{"formula": "Fe₃Ni₂", "sg": "R-3m", "case": "(12-35)-oriented surface", "xc": "r2SCAN", "work function φ [eV]": 4.25}
{"formula": "Zn₃Ti₂O₇", "sg": "Cmc2₁", "xc": "r²SCAN+rVV10", "formation energy per atom [eV/atom]": -2.49}
{"formula": "NaEuIrH₆", "sg": "F-43m", "xc": "r2SCAN", "shear modulus of elasticity [GPa]": 27, "E [GPa]": 68}
{"formula": "Rh₂Ag", "sg": "P-3m1", "xc": "r²SCAN with the coupling to phonons", "Sommerfeld constant from r2SCAN with any spin-orbit coupling correction included [mJ/(mol K²)]": 9.25}
{"formula": "ThZnAsN", "sg": "R-3m", "xc": "r2SCAN", "D_calc [g/cm3]": 8.37, "decomposition energy (negative if stable) [meV/atom]": -155, "atomisation energy per atom [eV/atom]": 5.07}
{"formula": "Ag₂CdSiS₄", "sg": "Pmn2₁", "xc": "an NMR calculation (GIPAW in r²SCAN-L)", "¹¹³Cd chemical shielding span (σ33 − σ11) [ppm]": 83.4}
{"formula": "BaCu₂O₂", "sg": "I4₁/amd", "xc": "r2SCAN", "formation energy per atom [eV/atom]": -1.50}
{"formula": "Sn₄Se₄Br", "sg": "I4/m", "xc": "G0W0@r²SCAN", "reduction in band dispersion at EF by G₀W₀ corrections to r²SCAN [%]": -3, "occupied band width W_occ (G0W0 starting from r²SCAN) [eV]": 8.04, "Fermi-level renormalisation factor Z from single-shot GW on r²SCAN": 0.702}
{"formula": "Cd₄Te₃S", "sg": "Pmm2", "xc": "perturbation theory (r²SCAN)", "ε∞ used in AMSET": 7.1}
{"formula": "Nd₂CoS", "sg": "Cmcm", "xc": "r²SCAN+DMFT at 600 K with a fixed double counting", "relative change in ρ at one-tenth of the assumed scattering rate [%]": 85}
{"formula": "Sr₄SeS₃", "sg": "C2/m", "xc": "r²SCAN+rVV10", "shear modulus of elasticity [GPa]": 35, "E [GPa]": 85}
{"formula": "Sr2NiWO6", "sg": "I4/m", "xc": "r²SCAN+U", "lowest Γ-point optical vibrational wavenumber [cm^-1]": 26}
{"formula": "MgZnO₂", "sg": "Pna2₁", "xc": "HSE06", "net magnetization [μB/atom]": 0.00}
{"formula": "Sc₂O₂Se", "sg": "P6₃/mmc", "xc": "Boltzmann equation in r²SCAN", "relative coherence contribution to the lattice thermal conductivity at 300 K (BTE, r2SCAN) [%]": 1.77, "highest-to-lowest directional ratio of lattice thermal conductivity κl at 300 K obtained by solving the BTE with r2SCAN force constants": 1.06, "lowest directional κL at 300 K (r2SCAN) [W m-1 K-1]": 12.74, "r2SCAN BTE mode-averaged phonon linewidth normalized by frequency at 300 K [%]": 1.32, "average κL at 300 K (BTE, r2SCAN) [W m-1 K-1]": 13.23}
{"formula": "Hg₂In₅Te₂", "sg": "Cmce", "case": "(0 0 1)-oriented surface", "xc": "r²SCAN+rVV10", "γ_surf [J/m2]": 0.46}
{"formula": "LiBS₃", "sg": "Pnma", "xc": "r²SCAN+rVV10", "volume per atom [Å^3/atom]": 15.7}